Simulation summary

[GGA-PBEsol] Ta₂NbN₃ (Cm), -1% biaxial strain in the (001) plane: volume = 10.5 Å³/atom
[SevenNet-l3i5 (machine-learned potential)] Zr₃SnO₈ (C2/m): volume = 13.2 Å³/atom